Calculated properties

r²SCAN+rVV10 predicts that ZnInAlS4 [P21/m] has a bulk modulus B0 of 48 GPa. r²SCAN predicts that La3B2N4 [Immm] has a ΔEf of -1.52 eV/atom. r²SCAN predicts that the (11-1) facet of TaSi15B8P8 [C2] (remark: may be polar) has a surface formation energy of 1.59 J m⁻². GGA-PBEsol gives Ba6Ca7 [C2/m] a volume of 48.2 A^3/atom. r²SCAN+rVV10 predicts that AgIn2PSe2 [I-4m2] has a ρ of 5.42 g/cc, an energy relative to the most stable decomposition products of 16 meV atom⁻¹ and a cohesion energy of 3.34 eV/atom. HSE06, as a correction to r²SCAN+rVV10 predicts that the (11-20) surface of Hg4CdS5 [P3m1] has an IP (HSE06, most stable facet) of 5.68 eV and an electron affinity (EA) from the HSE06 hybrid functional of 4.98 eV. r²SCAN gives Li5As4 [C2/m] a ρ of 3.46 g/cc, an energy relative to the most stable decomposition products of 15 meV atom⁻¹, a cohesion energy of 2.76 eV/atom and an electronic density of states at the Fermi level N(EF) of 0.15 per eV per atom. r²SCAN gives InSiS3 [P-31m] a ρ of 3.45 g/cc, an energy relative to the most stable decomposition products of 14 meV atom⁻¹ and a cohesion energy of 3.91 eV/atom. rev-vdW-DF2 gives Tl2Se (dithallium selenide) [P-3m1] a total magnetic moment per atom of 0.00 μB/atom. r²SCAN, harmonic predicts that MnNi3Ge2 [P63/mmc] has a min. optical phonon freq. at Γ (DFT-r2SCAN, neg. if imag.) of 64 cm⁻¹, a max. phonon frequency at q = 0 (r2SCAN, without NAC) of 275 cm⁻¹, a lowest cell-doubling phonon frequency (r2SCAN, negative if imaginary) of 36 cm⁻¹, a most negative vibrational frequency with the r2SCAN meta-GGA (0 if all frequencies are real) of 0 cm⁻¹, a highest frequency in the r²SCAN phonon dispersion of 292 cm⁻¹ and a r2SCAN phonon frequency averaged over all modes of 172 cm⁻¹. HSE06+D3 gives PbTe3 [P-421m] a total magnetic moment per atom of 0.00 μB/atom. HSE predicts that CuAl2AsSe2 [I-4m2] has a calculated electronic band gap of 1.85 eV. r²SCAN predicts that the (010) facet of Mg7HgCd24Te32 [Fmm2] has a surface formation energy of 0.29 J m⁻². r²SCAN+rVV10 predicts that RbCdGeAs2 [P-1] has an equilibrium crystal shape (ECS) elongation of 1.37, a Wulff shape flatness of 1.2, a Wulff area ratio A_{hkl}/A_total for the dominant form of 25 %, a weighted surface energy of the Wulff shape of 0.47 J m⁻², an E_form (5 nm NP) of -0.295 eV/atom and a Wulff crystal sphericity of 0.90. r²SCAN+rVV10 gives Sb2OSe2 [C2/m] a total magnetic moment per atom of 0.00 μB/atom. r²SCAN+rVV10 gives Ag2InGaSe4 [I-4] a volume of 26.1 A^3/atom. r²SCAN predicts that the (10-10) facet of Sc3Si5 [P-62m] has a surface formation energy of 1.04 J m⁻². RPBE predicts that Ni3RhSi8 [Pm-3m] (remark: on (111)) has a double-layer capacitance (RPBE) of 14.5 μF/cm² and a RPBE potential of zero charge U_PZC of -0.07 V. r²SCAN+rVV10 gives K2Cd6Sn3 [P-62m] a bulk modulus B0 of 34 GPa. r²SCANh predicts that InAsSe [Pnma] has a ΔEf of -0.45 eV/atom. DFT-LDA predicts that the (112) facet of Ir2Si [Pnma] has a vacuum work function of 5.23 eV. GGA-PBEsol predicts that LaAuSb2 [P4/nmm] has a bulk modulus B0 of 75 GPa. r²SCAN+rVV10 gives K4HfTe4 [P42/nmc] a volume of 41.1 A^3/atom. the study of a defect (r²SCAN+rVV10, against HSE06's band edges) predicts that a Cd atom occupying an In lattice site (Cd_{In}) in In7Te10 [R32] has a defect formation energy at mid-gap under the most favorable growth conditions of 0.41 eV. HSE predicts that Tl8TeS7O24F8 [Cm] has a total magnetic moment per atom of 0.00 μB/atom. GGA-PBEsol predicts that NiAs-type titanium monoantimonide [P63/mmc] (remark: with most of the surface rearranged) has a weighted surface energy of the Wulff shape of 1.201 J m⁻², a Wulff area ratio A_{hkl}/A_total for the dominant form of 54 %, a Wulff shape flatness of 1, an equilibrium crystal shape (ECS) elongation of 1.21, a Wulff crystal sphericity of 0.95 and an E_form (5 nm NP) of -0.303 eV/atom. r²SCAN gives Ag2GeS3 [Cmc21] a ρ of 4.76 g/cc, an energy relative to the most stable decomposition products of 5 meV atom⁻¹ and a cohesion energy of 3.38 eV/atom. In experiments on Ag2GeS3 (Cmc21), the density is 4.82 g/cm³ (orthorhombic, experimental). r²SCAN predicts that the (110) surface of ZrNiIr [Imma] (no spin) has a vacuum work function of 4.01 eV. r²SCANh predicts that Ba8MgZn15O24 [Fmm2] has a calculated electronic band gap of 3.03 eV. r²SCAN+rVV10 predicts that AgZn3InS5 [P1] has a minimum anti-site pair energy of 0.11 eV. r²SCAN predicts that the (10-17) facet of YHfN2 [R-3m] has a vacuum work function of 2.59 eV. r²SCAN predicts that the (310) facet of Ca2Zn(PO4)2 [C2/m] has a surface formation energy of 0.52 J m⁻².